Calculated properties

InMoO4 (C2/m) | r2SCAN+rVV10 | formation energy -2.01 eV atom⁻¹
delta′-LiAl<sub>3</sub> (Pm-3m, no. 221) | DFT-r2SCAN | formation energy -0.09 eV atom⁻¹